Calculated properties

bare (10-10)-oriented GaN substrate, etch step *NH2 + *NH → *N + NH3(g) (NH3 forming from NH2 and a neighbouring NH; once the site has reacted with 3 HBr), cell area 0.99 nm²; HSE06-D3(BJ)//r²SCAN+rVV10; theoretical thin-slab bandgap (transition state, surface states included) 2.78 eV; theoretical HOMO–LUMO gap of the thin slab after the step (including surface states, any gaseous product removed) 2.60 eV; slab HOMO energy vs. vacuum after reaction, with any gas-phase product removed -7.38 eV; position of the slab's lowest empty electronic level after the step and loss of any gaseous product (vacuum level set to zero) -4.78 eV
Ta2C (#164), vacancy-assisted potassium migration, replacing tantalum, with a tantalum-site vacancy as its partner; PBEsol on r²SCAN geometries (remark: not checked against measurements); binding energy of the solute–vacancy pair (positive values mean binding) 2.86 eV
clean Cu(110) surface, surface Cu atom (bonded to H and 11 Cu; 1.0 Å below the adsorbate-free surface's top heavy atom) beside the adsorbed product of the step N2H4 → NHNH2* + H* (N2H4 dissociates at a bond to H), adsorbed at an areal density of 0.93/nm²; PBEsol ΔSCF on r²SCAN+rVV10 geometries (remark: the product may have lower forms); BE(Cu 2p3/2) relative to the Fermi edge with single-line experimental calibration 932.73 eV; binding energy offset of the copper 2p3/2 photoemission peak from the substrate's own peak -0.08 eV
Pt (#225), substitutional molybdenum impurity adjacent to a lattice vacancy, in the lowest-energy configuration along its migration path; PBEsol (remark: this method missed its lab check); V_rel -7.0 Å3
amorphous oxide of In and Zn in the atomic ratio 1:1, O atom (bonded to 3 In and 1 Zn; 3.11 Å from the defect) at interstitial H (charge -1; as H on metal; nearest metals In at 1.9 Å, In at 2.0 Å, In at 2.6 Å, In at 3.2 Å and In at 3.5 Å); LAK on r²SCAN geometries (remark: such values missed their lab check; a learned potential made the glass; usually not the lowest form at this charge); ¹⁷O quadrupole coupling constant (C_Q) -2.73 MHz
alpha-quartz SiO2, sulfur at the oxygen position adjacent to zirconium at the silicon position, charge -1, spin 1/2, about C1 symmetry, nucleus: Si with 3 O at 1.63 Å and 1 S at 2.02 Å, 3.37 Å from the atom with the most spin; DD-PBE0 on HSE06 geometries (remark: the isotropic part lacks core polarization); A_iso(²⁹Si) -0.64 MHz; anisotropic ²⁹Si hyperfine constant b (A∥ = a + 2b) -2.19 MHz
clean Al(111) surface, band of the symmetric C-H stretch of CH3 bonded to Si (3 modes per cell) at the reacting site before the step SiMe3* → SiMe2* + Me* (earlier: SiMe3(NMe2) dissociates at its bond to NMe2), 1.1 nm² surface cell; rev-vdW-DF2; average interatomic distance in the bonds that stretch 1.104 angstrom
Si-I, substitutional germanium impurity adjacent to a substitutional nitrogen impurity, total spin moment of 1 μB in the 0 charge state and 0 μB in the -1 charge state; HISS (remark: such values missed their lab check); vertical optical ionization energy, electron to the conduction band, initial charge state -1 0.60 eV; photon energy of vertical emission on hole capture at charge -1, if radiative 0.82 eV; E_opt (vertical), hole photoionization to the valence band from charge 0 1.40 eV
elementary step Ru(acac)2(CO)2(ads) → Ru(acac)(CO)2(ads) + acac(ads) on O-precovered Ru(10-15) (5.9 O/nm²), 1.69 nm² cell, acac: acetylacetonate; harmonic transition-state theory on rev-vdW-DF2 (remark: this method missed its lab check on clean surfaces' barriers; the layer rearranges into a higher form than its reference, and a lower one may exist; the search may have missed a lower arrangement of the layer; DFT didn't follow the whole path; may be too fast, as any rise to the separated fragments isn't counted); log10 of the rate constant of the forward reaction in s⁻¹ at 200 °C 1.7; log10 of the rate constant of the forward reaction in s⁻¹ at 300 °C 3.8; log10 of the rate constant of the forward reaction in s⁻¹ at 400 °C 5.3; log10 of the reactive sticking coefficient at 300 °C, neglecting site blocking by the layer -0.9
hydrogen interstitial (H_i) in a-In-Si-Zn-O with In:Si:Zn = 3:1:2, total charge -1, r(H–Zn) = 1.59 Å, r(H–In) = 1.91 Å, r(H···O) = 2.51 Å to the nearest O; r2SCAN (remark: a learned potential made the glass; this method's wavenumbers just missed their lab check); highest H vibrational frequency in the harmonic approximation 1748 cm⁻¹; net Bader charge of H -0.41 e
Mo-decorated Σ3 (111)[1-10] STGB of BCC W, sitting substitutionally on W positions, solute excess counted as 2.87 solute atoms per nm²; PBEsol + spin-orbit coupling + Landauer transport (remark: the same calculation in r2SCAN missed its lab check on pure metals' clean boundaries; may not be converged); additional specific resistance due to the solute 0.030 fΩ m²; RA product 1.47 fΩ m²; 1 − T̄ (T̄ = mean electron transmission probability) 53.8 %; area-normalized Landauer conductance 0.3657 ×10¹⁵ S/m²
polar orthorhombic (Pca21) ZrO2 with Ca on 3.12% of the cation sites, compensating vacancies on 1.56% of the O sites and uncompensated vacancies on 3.12% of the O sites, stress-free, one quasi-random Zr31CaO61 cell, lowest unconstrained path found for polarization reversal in 32 formula units; HSE06 on r²SCAN+rVV10 geometries (remark: not checked against measurements; may be too high; a path that begins at a vacancy wasn't tried); energy barrier for polarization reversal 28.5 meV per formula unit
V_N near the SiO2/GaN interface on the polar faces of GaN, in GaN, 0.7 Å from interface 2 (GaN (000-1), N face, against SiO2), 3 Ga + 1 Si neighbours; HSE06 (remark: one site in one model; one charge is only metastable; the defect moves or rebonds away from this site; this method missed its lab check; includes rebonding); vertical charge transition level above the GaN VBM (charge 0 → +1) 1.67 eV; reorganisation energy released in charge state +1 after vertical charge transition from 0 2.70 eV; mass-weighted distortion ΔQ (+1/0) 10.0 amu^½ Å
reaction Si(CH3)2(OCH(CH2N(CH3)2)(CH3))* → dmap* + Si(CH3)2* on Ni(111), dmap: 1-dimethylamino-2-propoxide; harmonic transition-state theory on r²SCAN+rVV10//rev-vdW-DF2 (remark: the same calculation in rev-vdW-DF2 missed its lab check on barriers); log10 of the rate constant of the forward reaction in s⁻¹ at 200 °C 4.8; log10 of the rate constant of the forward reaction in s⁻¹ at 300 °C 6.3; log10 of the rate constant of the forward reaction in s⁻¹ at 400 °C 7.3; log10(k_rev/s⁻¹) at 300 °C, per site at unit coverages 5.1
HfO2/SiO2 on (001) Si0.75Ge0.25 coherently strained to silicon, O atom (bonded to 2 Si at 1.61 to 1.64 Å with an angle of 158°; 2.2 Å from the defect's centre; at the Si0.75Ge0.25/SiO2 interface at the channel's lower face) at a Si dangling bond (backed by two Ge and one O) with added S (charge -1; 0.9 Å into the amorphous SiO2 from the Si0.75Ge0.25/SiO2 interface at the channel's lower face) in a stack; PBEsol ΔSCF on HSE06 geometries (remark: atoms' shifts narrowly missed their lab check; one small model of the interface; the alloy is an ordered stand-in); O 1s core-level shift relative to the same atom in the defect-free structure -0.49 eV; O 1s core-level shift in the initial-state approximation, with respect to the same atom in the absence of the defect -0.44 eV; contribution of final-state screening to the oxygen 1s XPS shift compared with the same atom without the defect -0.05 eV
gas-phase dissociation As(NEtMe)2(OH)⁺ → As(NEtMe)2 + OH⁺; ωB97M-V//ωB97X-D3(BJ) (remark: not checked against measurements); dissociation energy at 0 K 9.32 eV